Calculated properties

three-pulse thermal ALD process for Mo5Si3 with Mo(CO)6 first, Si2Cl6 second and H2 third on Si-terminated Mo5Si3(110), doses: 10 Pa for 2 s then 100 Pa for 10 s then 100 Pa for 10 s, with 5 s purges by a mean-field microkinetic model on optB88-vdW//rev-vdW-DF2 (worse than guessing on published processes) (remark: this model missed its lab check; growth from the precursor alone may be false; the model has no sink for the precursor's carbon, so any that stays limits growth; unlimited, CVD-like growth from an endless supply of gas, off the film's composition, with solid C favoured) -> net Mo growth per cycle at 300 °C 0.45 atoms/nm², net Si growth per cycle at 300 °C 0.00 atoms/nm²
thermal ALD of Mo2N on Mo/N-terminated β-Mo2N(001) from MoF5, then (CH3)3CNH2, doses: 10 Pa for 2 s then 100 Pa for 10 s, with 5 s purges by a mean-field microkinetic model on rev-vdW-DF2 (worse than guessing on published processes) (remark: this model missed its lab check; the model lacks some of a nitride's states, so a lack of growth may be false; growth from the precursor alone may be false; no growth of Mo2N; that may be false, as this functional puts deposition too far uphill) -> net Mo growth per cycle at 400 °C 0.00 atoms/nm², net N growth per cycle at 400 °C 0.00 atoms/nm²
thermal ALD of Mo on Mo(111) from Mo(PhEt)2, then NH3, doses: 10 Pa for 2 s then 100 Pa for 10 s, with 5 s purges, PhEt: ethylbenzene by a mean-field microkinetic model on optB88-vdW//rev-vdW-DF2 (worse than guessing on published processes) (remark: this model missed its lab check; the precursor already loosens a ligand as it lands; the model has no sink for the precursor's carbon, so any that stays limits growth; saturation is unsure, as dense layers rebuild the surface; no growth of Mo, with solid C favoured; that may be false, as this functional puts deposition too far uphill) -> net Mo growth per cycle at 100 °C 0.00 atoms/nm²
thermal MoSi2 ALD on Si-terminated hexagonal MoSi2(10-11) using a MoF5/SiH2I2 pulse sequence, doses: 10 Pa for 2 s then 100 Pa for 10 s, with 5 s purges by a mean-field microkinetic model on RPBE//rev-vdW-DF2 (worse than guessing on published processes) (remark: this model missed its lab check; some by-products' volatility is assumed; saturation is unsure, as dense layers rebuild the surface; no growth of MoSi2; that may be false, as this functional puts deposition too far uphill) -> net Mo growth per cycle at 400 °C 0.00 atoms/nm², net Si growth per cycle at 400 °C 0.00 atoms/nm²